Computed values

Within B3LYP-D4/C-PCM with 12 explicit outer waters, aqueous [Ta(SO4)(OH)3(H2O)2] (octahedral, singlet, ligand bound by 1 sulfuryl O; ligand, in any protonation state: sulfate) is found to have a mean bond length from Ta to the ligand's sulfuryl O of 2.042 Å, a mean bond length from Ta to hydroxide of 1.892 Å, a mean bond length from Ta to water of 2.227 Å, a number of hydrogen bonds donated to the outer waters of 5 and a number of hydrogen bonds accepted from the outer waters of 7.